Simulation summary

1. Cr2SbAsO6 (No. 146), transition: Curie: r2SCAN+rVV10 fit to orders, mean field Curie temperature T_C in the mean-field approximation (energy-mapping method) 424 K
2. manganese(III) oxide hydroxide (No. 4), transition: Curie: r2SCAN+U fit to orders, mean field Curie temperature T_C in the mean-field approximation (energy-mapping method) 162 K